DFT results

Q: What does HSE06 on r2SCAN geometries give for an O atom (bonded to 1 In, 1 Ga and 1 Zn at 1.86 to 2.22 Å) in amorphous phase of In-Ga-Zn-O with 2:1:3 cation stoichiometry (melt-quench model no. 2, without defects) (remark: such values missed their lab check; a learned potential made the glass)?
A: The ¹⁷O quadrupole coupling constant (C_Q) is 4.54 MHz.

Q: What does r2SCAN give for an In atom (bonded to 5 O; to 6 O without the defect; 2.19 Å from the defect) at an O vacancy (charge 0; the missing O was bonded to 2 In and 3 Zn; nearest metals Zn at 2.0 Å, In at 2.0 Å, Zn at 2.1 Å, In at 2.2 Å and Zn at 2.5 Å) in amorphous In-Zn oxide (In:Zn = 1:2) (remark: not checked against measurements; a learned potential made the glass; it may ionize in a larger cell; with the core hole its sign may differ)?
A: The In 1s binding energy shift in the initial-state approximation, relative to the In mean in the pristine film is 0.12 eV and the initial-state In 1s core-level binding energy shift relative to the same atom in the defect-free structure is 0.35 eV.

Task: estimate the PBEsol ΔSCF on r2SCAN+rVV10 geometries result for an N atom (in C9H24HfN3; bonded to 2 C and Hf, and to Zr of the surface; one of 2 alike) of the adsorbed product of the step O-H* + Hf(NEtMe)4 → O-Hf(NEtMe)3* + HNEtMe on surface-hydroxylated m-ZrO2(-111) (4.5 OH_br/nm²) (surface coverage 0.75 nm⁻²) (remark: not checked against measurements; the product may have lower forms).
Answer: N 1s binding energy shift vs. N bound to 2 C and Hf in gaseous TEMAH -0.26 eV

Task: estimate the PBE0-D3(BJ)//ωB97X-D3(BJ) result for gaseous Ir(OAc)3 (name: tris(acetato)iridium) (remark: not checked against measurements).
Answer: vertical ionisation energy (VIE) 7.93 eV, adiabatic ionization energy (AIE) 7.73 eV, adiabatic electron affinity 1.25 eV and first VDE of the corresponding monoanion 2.90 eV